Calculations on SrC2-II (space group C2/c) with GGA-PBE yield a minimum first-shell distance around Sr of 2.768 Å and a maximum first-shell Sr–neighbour separation r_max of 2.979 Å.

Calculations on TiSrO3 (space group P4mm) (5 GPa) with GGA-PBEsol (remark: doubtful) yield a minimum first-shell distance around Sr of 2.726 Å and a maximum first-shell Sr–neighbour separation r_max of 2.737 Å.